Simulation summary

1. Ti4Ta2Ge3C4 (P-6m2), (0001) surface, slab: large: RPBE H adsorption energy (RPBE) -0.26 eV
2. ScCoPt5Sn (P4/mmm): r²SCAN E_f -0.71 eV per atom
3. Bi23MoAs8Te24 (P1): r2SCAN+rVV10 ρ 7.69 g/cm3, energy above the convex hull of competing phases 106 meV/atom, E_coh per atom 2.78 eV per atom
4. MnP-type tungsten phosphide: LDA net magnetic moment μ 0.00 μB/atom
5. Ag5Pd2In5(SO4)12 (P2/m): HSE theoretical bandgap energy 0.99 eV
6. Na3Sr2TaO6 (Fddd), (103) surface: RPBE (remark: on (103), nearest to O) DFT-RPBE H2 dissociation barrier starting from the gas-phase molecule 0.08 eV, RPBE transition-state energy for H2 dissociation 0.08 eV
7. Ag2Pd7F18 (P21/c): r2SCAN+rVV10 ρ 6.35 g/cm3, energy above the convex hull of competing phases 29 meV/atom, E_coh per atom 3.38 eV per atom
8. NaLi7Zn4Ge4Se8S8 (P1): r2SCAN+rVV10 shear modulus G 14 GPa, E-modulus 39 GPa